atomic oxygen on an amorphous SiO2 surface with 4.1 OH groups per nm² (0.69 adsorbates per nm²) was studied in CCSD(T)-corrected RPA+rSE//r²SCAN+rVV10 (remark: not checked against measurements; distant slab atoms move, so it may depend on the cell's size; one small patch, and a learned potential made the glass; the surface is metastable, as it has a lower form; a bond of the surface opens), where its E_ads (negative for stable adsorption) equals -1.69 eV.

O vacancy near the amorphous HfO2/amorphous InGaZnO4 interface (1.1 Å into the amorphous HfO2 from interface 1, total charge 0, reaction: the O vacancy + H2 → 2 H on its cations) was studied in r²SCAN (remark: one path at one site in one model; may include a change elsewhere in the stack; only H's modes are counted, with one too many at the saddle; not checked against measurements), where its change in forward barrier height due to zero-point energy, for hydrogen equals -0.085 eV, its ZPE correction to Ea,fwd with D in place of H equals -0.060 eV, its ZPE correction to the reverse activation energy (H) equals -0.050 eV, its zero-point vibrational energy correction to the reverse activation barrier, deuterium isotope equals -0.035 eV, its ZPE correction to ΔE_rxn with ordinary hydrogen (protium) equals -0.035 eV and its ZPE correction to the reaction energy (D) equals -0.025 eV.

Within RPBE on rescaled r²SCAN geometries, a self-supporting film (orientation (111), thickness 1.83 nm) of titanium nitride (TiN) (Fm-3m) (15-atomic-layer slab with two Ti-terminated surfaces) is found to have a DOS at EF of 0.447 states/(eV atom).

gas-phase ligand exchange between GeH4 and SiH2Cl2 to form GeH3Cl and SiH3Cl was studied in ωB97M-V//ωB97X-D3(BJ) (remark: not checked against measurements), where its ΔH‡ (298 K, singlet path, vs. separated reactants) equals 185.2 kJ/mol.

Within a collision-limit estimate on ωB97M(2)//PBE0-D3(BJ), the gas-phase reaction Zr(GeH3)(NMe2)3 → Zr(NMe2)3 + GeH3 (remark: not checked against measurements) is found to have a log10 of an upper bound on the high-pressure rate constant in s⁻¹ at 200 °C of -13.2, a log10 of an upper bound on the high-pressure rate constant in s⁻¹ at 300 °C of -7.7 and a log10 of an upper bound on the high-pressure rate constant in s⁻¹ at 400 °C of -3.8.

gaseous [BCl2(NMe2)]2 was studied in PBE0-D3(BJ), where its dipole moment μ equals 1.53 D, its E_HOMO equals -8.16 eV, its calculated HOMO-LUMO energy gap equals 7.84 eV, its zero-point energy (ZPE) equals 488.3 kJ/mol, its standard molar entropy at 298 K equals 472 J/(mol K) and its calculated harmonic wavenumber of the strongest IR absorption band equals 836 cm-1.

Within r²SCAN molecular dynamics, the recoil ejection of GeCl from the surface of chlorine-terminated Si0.5Ge0.5 (100) in the 2×1 reconstruction with singly capped dimer atoms (kick along the outward normal to the group GeCl as a whole, which has 2 Ge-Ge and 1 Ge-Si bonds to the surface and whose Ge lies 2.05 Å below the highest atom, 1.22 nm² cell at 0 K, one trajectory after a recoil of 7.011 eV) is found to have a net spin moment inside the atomic spheres of the GeCl at 15.48 fs of 0.00 μB, a net spin moment inside the atomic spheres of the GeCl at 31.81 fs of 0.00 μB, a net spin moment inside the atomic spheres of the GeCl at 50.45 fs of 0.22 μB, a net spin moment inside the atomic spheres of the GeCl at 76.58 fs of 0.11 μB, a net spin moment inside the atomic spheres of the GeCl at 100.43 fs of 0.00 μB and a net spin moment inside the atomic spheres of the GeCl at 132.23 fs of 0.00 μB.

the gas-phase reaction BiCl3 + H2O → BiCl2(OH) + HCl was studied in PBE0-D3(BJ), where its magnitude of the imaginary frequency at the transition state equals 300 cm-1, its transition-state O-H bond length (bond being broken) equals 1.367 angstrom, its transition-state Bi-Cl bond length (bond being broken) equals 3.118 angstrom, its Cl-H distance of the forming bond at the TS equals 1.431 angstrom and its Bi-O distance of the forming bond at the TS equals 2.125 angstrom.

H2 adsorbed on amorphous Ta2O5 with 4.7 OH per nm², carrying the product of Mo(CO)6 → Mo(CO)5* + CO (1.27 nm² cell, gas at 10 Pa) was studied in transition-state theory on rev-vdW-DF2//r²SCAN+rVV10 (remark: not checked against measurements; one patch of a glass that a learned potential made; the slab has a lower form), where its common logarithm of the fraction of sites occupied by the intact molecule at equilibrium at 250 °C, disregarding reactions equals -7.4.

As in place of one Ta atom 3.3 Å below the Si-terminated TaSi2(10-12) surface was studied in rev-vdW-DF2 (remark: this method missed its lab check on pure metals; metastable, as a structure with a displaced host atom lies lower), where its As-on-Ta defect formation energy E_f (chemical potentials: gas-phase AsH3 − 3/2 H2 for As, elemental solid for Ta) equals 3.04 eV.

Within PBEsol (partly with r²SCAN force constants) + T-matrix and Boltzmann transport, a Sb dopant on a Zn site (Sb_Zn) in zinc oxide (ZnO) (+3 charge state, 1 × 10²⁰ defects per cm³, excluding scattering by free carriers, isotropic average) (remark: the same calculation in r2SCAN missed its lab check on dopants that give free carriers; the defect's scattering is probably a little low; the change in the bonds probably reaches beyond the atoms calculated) is found to have a κL at 200 K of 30.8 W m⁻¹ K⁻¹, a κL at 400 K of 17.9 W m⁻¹ K⁻¹ and a κL at 600 K of 12.5 W m⁻¹ K⁻¹.

Within r²SCAN+rVV10, a HfS2 bilayer with antiparallel layers shifting laterally from AbC AcB to AbC BaC stacking order (compressive normal stress of 4 GPa across the layers, letters run bottom to top, capital letters denote anions) (remark: not checked against measurements) is found to have a 2D stiffness coefficient C11 of a single layer of 90.8 N/m and a 2D stiffness coefficient C12 of a single layer of 16.0 N/m.